Ni7Cu2 [P-62m] | LDA | magnetic moment per atom 0.4 μB per atom
Mn4CoPd15 [P4/mmm], on the lattice of Mn4CoNi15 | r²SCAN | magnetic moment per atom 1.0 μB per atom